First-principles data

| Crystal | Space group | Method | Calculated band gap [eV] |
|---|---|---|---|
| AuRhNb | I4mm, No. 107 | HSE | 0.00 |